DFT results

Within GGA-PBE, a neutral Mo monovacancy (V_Mo) in ordered W0.5Mo0.5N (No. 194) (32-atom cell) is found to have an average nearest-neighbor outward relaxation at the defect site of 0.004 Å and a maximum host-atom displacement Δr_max of 0.092 Å.

Within GGA-PBE, a neutral Si monovacancy (V_Si) (site 2 of 4) in ordered Sn0.2Si0.8C (No. 156) (30-atom cell) is found to have an average nearest-neighbor outward relaxation at the defect site of 0.342 Å and a maximum host-atom displacement Δr_max of 0.395 Å.

A neutral Co monovacancy (V_Co) (site 2 of 2) in Co3NiSi8 (cobalt nickel silicide) (No. 65) (24-atom cell) was studied in GGA-PBEsol, where its average nearest-neighbor outward relaxation at the defect site equals -0.034 Å and its maximum host-atom displacement Δr_max equals 0.054 Å.

A neutral Al vacancy (site 4 of 5) in GaAl7N8 (Pmm2) (32-atom cell) was studied in GGA-PBEsol, where its average nearest-neighbor outward relaxation at the defect site equals 0.241 Å and its maximum host-atom displacement Δr_max equals 0.250 Å.